Calculated properties

rev-vdW-DF2//r²SCAN+rVV10 run on α-cristobalite SiO2(101) at 4.9 Si-CH3 groups/nm², etch step (*O)3Si(CH3) + HF(g) + HF(g) → (*O)2SiF(CH3) + *OH + HF(g) (HF breaking the Si-O back bond, with a second HF as the proton's relay), computational cell spanning 1.63 nm² in the surface plane (remark: not checked against measurements; a better way to the gas may need less) finished: E_des of the gaseous product = 0.17 eV
RPBE//r²SCAN+rVV10 run on otherwise H-covered GaN(0001) surface at −1.5% biaxial in-plane strain, reaction NH3(g) + CH3* → NH2* + CH4(g) (exchange with a surface group; the molecule's H atom bonds to the surface group's C atom, and the rest of the molecule stays on the surface) at a surface Ga atom, θ(H) = 3/4, H adsorbed on a neighbouring Ga atom, in-plane cell area 1.02 nm² (remark: not checked against measurements; includes a rearrangement after desorption) finished: ΔE_des of the gaseous product = -0.66 eV
ωB97M-V//r²SCAN+rVV10 run on (-111) crystal plane of beta-phase ZrF4, as a surface, ligand transfer F* + SOCl2 → Cl* + SOFCl, which hands Cl to a top Zr atom (originally bonded to 6 F), simulation cell with a 1.80 nm² cross-section parallel to the surface (remark: not checked against measurements; includes a rearrangement after desorption) finished: energy change on desorption of the gaseous product = -0.34 eV
HSE06-D3(BJ)//r²SCAN+rVV10 run on β-Si3N4(0001) with 6.0 NH2 and 6.0 NH per nm², reaction N-H* + N-B(NH2)2* → (N)2B(NH2)* + NH3 (condensation; following N-H* + BCl3 → N-BCl2* + HCl and then N-BCl2* + NH3 → N-BCl(NH2)* + HCl and then N-BCl(NH2)* + NH3 → N-B(NH2)2* + HCl; the grafted B is bonded to one NH of the surface), 1.50 nm² cell (remark: not checked against measurements; includes a rearrangement after desorption) finished: energy required to desorb the gaseous product = -0.09 eV
ωB97M-V//r²SCAN+rVV10 run on bare m-ZrO2(001) surface, etch step *OH + *OH → *O + H2O(g) (H2O forming from OH and a neighbouring OH; once the site has reacted with 2 HBr), simulation cell with a 1.07 nm² cross-section parallel to the surface (remark: not checked against measurements; the product is barely a minimum; the surface is metastable, as it has a lower form) finished: energy change on desorption of the gaseous product = 1.22 eV
HSE06-D3(BJ)//r²SCAN+rVV10 with a CCSD(T) cluster correction run on Ge(111), with one H on each top Ge atom, etch step (*Ge)3GeH + Br(g) → (*Ge)3Ge• + HBr(g) (Br• taking H), 1.25 nm² cell (remark: not checked against measurements) finished: E_des of the gaseous product = 0.15 eV
RPBE//r²SCAN+rVV10 run on bare NiO(100) surface, etch step *OH + *OH → *O + H2O(g) (H2O forming from OH and a neighbouring OH; once the site has reacted with 2 HBr), simulation cell with a 1.38 nm² cross-section parallel to the surface (remark: not checked against measurements; includes a rearrangement after desorption; no Hubbard U; other bonds change too) finished: energy change on desorption of the gaseous product = -0.63 eV
r²SCAN+rVV10 run on hydroxylated α-Al2O3(0001), with 15.3 bridging OH per nm², reaction O-H* + Sn(tBu)(NMe2)3 → O-Sn(tBu)(NMe2)2* + HNMe2 (first ligand exchange), calculated in a cell of 1.37 square nanometers (remark: not checked against measurements; includes a rearrangement after desorption; other bonds change too) finished: energy required to desorb the gaseous product = -0.90 eV
RPBE//r²SCAN+rVV10 run on Si(111) with one F on each top Si atom, etch step (*Si)3Si• + PF5(g) → (*Si)3SiF + PF4(g) (the dangling bond taking F from PF5), simulation cell with a 1.15 nm² cross-section parallel to the surface (remark: not checked against measurements) finished: energy change on desorption of the gaseous product = -0.13 eV
r²SCAN+rVV10 run on bare (110) surface of GaAs, etch step *Ga + *AsH2 + HCl(g) → *Ga-Cl + AsH3(g) (HCl turning AsH2 into AsH3; once the site has reacted with 2 HCl), computational cell spanning 1.35 nm² in the surface plane (remark: not checked against measurements; a better way to the gas may need less) finished: E_des of the gaseous product = 0.87 eV
rev-vdW-DF2//r²SCAN+rVV10 run on hydroxylated m-HfO2(-111), OH_t = 2.3 nm⁻² and OH_br = 2.3 nm⁻² (t = terminal, br = bridging), reaction O-H* + Mn(EtCp)2 → O-Mn(EtCp)* + EtCpH (first ligand exchange), cell cross-section 1.31 nm² parallel to the surface (remark: not checked against measurements) finished: ΔE_des of the gaseous product = 0.36 eV
RPBE//r²SCAN+rVV10 run on amorphous AlOF, ligand transfer F* + B(CH3)3 → CH3* + BF(CH3)2, which hands CH3 to a top Al atom (originally bonded to 4 F and 2 O), 1.39 nm² cell (remark: not checked against measurements; includes a rearrangement after desorption; one site of one small amorphous model; the starting site has a lower form) finished: energy change on desorption of the gaseous product = -1.07 eV
rev-vdW-DF2//r²SCAN+rVV10 run on otherwise bare InN(10-10), reaction NH3(g) + CH3* → NH2* + CH4(g) (exchange with a surface group; the molecule's H atom bonds to the surface group's C atom, and the rest of the molecule stays on the surface) at a surface In atom, H bonded to a neighbouring N, A = 1.61 nm² per cell (remark: not checked against measurements; includes a rearrangement after desorption) finished: ΔE_des of the gaseous product = -0.15 eV
RPBE//r²SCAN+rVV10 run on bixbyite-phase In2O3(111) after hydroxylation, with 3.4 μ-OH per nm², etch step *In + *OH + HF(g) → *In-F + H2O(g) (HF turning OH into H2O), computational cell spanning 1.78 nm² in the surface plane (remark: not checked against measurements; includes a rearrangement after desorption) finished: E_des of the gaseous product = 0.28 eV
rev-vdW-DF2//r²SCAN+rVV10 run on bare TiN(100) surface, etch step *NH2 + *NH → *N + NH3(g) (NH3 forming from NH2 and a neighbouring NH; once the site has reacted with 3 HBr), simulation cell with a 1.16 nm² cross-section parallel to the surface (remark: not checked against measurements; its electronic state is in doubt; the reference surface relaxed to a lower form) finished: energy change on desorption of the gaseous product = 1.10 eV
RPBE//r²SCAN+rVV10 run on (110) NiAl with 1.1 Br nm⁻² on its terrace, etch step *Ni + *Br → NiBr(g) (the Ni is an adatom, and takes Br from the terrace), simulation cell with a 0.92 nm² cross-section parallel to the surface (remark: not checked against measurements; the open-shell product is less sure) finished: energy change on desorption of the gaseous product = 2.72 eV